1. Ag5Zn8 (I-43m): PET-MAD-S 1.6 (machine-learned potential) heat of formation -0.04 eV/atom [expt.: formation enthalpy -59.8 kJ/mol, or -0.0477 eV/atom (γ-brass, 298 K)]
2. Sc8AlGaN10 (R-3m): DFT-PBE heat of formation -1.62 eV/atom
3. Pt6GeSi5 (#6): DFT-PBE heat of formation -0.57 eV/atom
4. W2SnHfO10 (#6): DFT (r2SCAN) heat of formation -2.39 eV/atom
5. Al2Nb3Ti3C4 (#164): SevenNet-l3i5 (machine-learned potential) heat of formation -0.70 eV/atom
6. SnHf2GeO8 (#71): DFT (r2SCAN) (remark: doubtful: it includes the strain energy of another functional's geometry) heat of formation -2.84 eV/atom
7. Co2MoB4 (#71): DFT-PBEsol heat of formation -0.47 eV/atom
8. Mg6As2PBr3 (#155): PET-OMAD-S (machine-learned potential) heat of formation -0.78 eV/atom
9. Co2Fe3 (#166): DFT-PBE heat of formation -0.02 eV/atom
10. ZrSiO4 (F-43m): SevenNet-l3i5 (machine-learned potential) heat of formation -2.98 eV/atom [expt.: ZrSiO4 (zircon, I41/amd): formation enthalpy -2034.2 kJ/mol (298 K)]
11. InAgRbCsBr6 (#216): DFT-PBE heat of formation -1.27 eV/atom
12. Ni9Al2Ge (P-3m1): DFT-PBEsol heat of formation -0.40 eV/atom